Simulation summary

According to RPBE//rev-vdW-DF2, the reaction MoH2Cp2* → MoH2(Cp)* + (Cp)* on Mo(110) precovered with 4.6 H per nm² (simulation cell of 1.75 nm² in the surface plane) has an activation energy from the adsorbed reactant of 0.18 eV and a transition-state energy referenced to the vapor-phase reactant of -2.08 eV.
According to DFT (PBEsol), wurtzite AlN co-doped with Ca (16.7% of cation sites) and Si (16.7% of cation sites) ((0001) film, equibiaxial strain -3%, one SQS realization (Al32Ca8Si8N48), single polarization domain) (remark: the same calculation in r2SCAN+rVV10 missed its lab check; functionals disagree widely) has a piezoelectric modulus d33,f of a laterally clamped film along the surface normal of 1.92 pm/V.
According to DD-PBE0, an interstitial H2 molecule in amorphous In-Ga-Zn oxide (In:Ga:Zn = 4:1:1) (mean over positions adjacent to cavities, electron chemical potential at the CBM, measured from H2 gas) (remark: a learned potential made the glass; not checked against measurements) has a formation energy of intact H2 in charge state 0 of 0.25 eV.
At the HSE06 + transition-state theory with r²SCAN prefactors level, interstitial H in amorphous In-Ga-Zn oxide (In:Ga:Zn = 4:2:3) (168-atom sample no. 1) (remark: a learned potential made the glass; the activation energy is too high, to judge by measurements; the highest saddle's energy is only estimated) shows a log10(D [cm²/s]) (q = +1, T = 100 °C) of -21.3, a log10(D [cm²/s]) (q = +1, T = 200 °C) of -16.8, a log10(D [cm²/s]) (q = +1, T = 300 °C) of -13.9 and a log10(D [cm²/s]) (q = +1, T = 400 °C) of -11.9.
According to ωB97M-V/SMD//B3LYP-D4, SiHF-Si bond cleavage on model Si(100) (edge of a Si10 cage, H caps, etchant: OH⁻, solvent: water) (3 additional explicit water molecules, 1 M etchant, associative mechanism) (remark: this method missed its lab check; rough, as its top isn't a saddle) has a gas-phase electronic component of the free-energy barrier at 25 °C of -96.7 kJ/mol, an implicit solvation term in ΔG‡ (25 °C) of 65.9 kJ/mol, a zero-point vibrational energy (ZPVE) contribution to the Gibbs energy of activation at 25 °C of 10.8 kJ/mol, a finite-temperature enthalpy correction to the Gibbs free energy barrier (without ZPVE) at 25 °C of -0.7 kJ/mol and an entropic contribution (−TΔS‡) to the Gibbs free energy of activation at 25 °C of 58.2 kJ/mol.
At the r²SCAN+rVV10 level, monoclinic (P21/c) ZrO2 with Te on 12.5% of the cation sites (stress-free, one quasi-random Zr28Te4O64 cell) shows an average Born effective charge of Te of 5.54 e, an average Born effective charge of Zr of 5.37 e and an average Born effective charge of O of -2.69 e.
According to LC-ωPBE-D3(BJ)/SMD//B3LYP-D4 with no outer waters, [Cu(C2H3O2)(H2O)5]⁺(aq) + C2H3O2⁻(aq) ⇌ [Cu(C2H3O2)2(H2O)3](aq) + 2 H2O (ligand, in any protonation state: acetate) (remark: the same calculation in ωB97M-V/SMD missed its lab check; the method's mean absolute error on like measurements is 8.8 log units) has a log K for binding at 25 °C of 8.7.
According to r²SCAN with HSE06 band edges, the Zn_Li defect in ferroelectric lithium niobate (remark: a further charge may be stable; this method missed its lab check) has a highest stable defect charge state of 1 e and a lowest stable charge state q of 0.00 e.